DFT results

## GaN(10-10), with one NH2 on each top Ga and one H on each top N
r2SCAN on r2SCAN+rVV10 geometries results
out-of-plane ε∞ in the middle of a thin slab: 5.3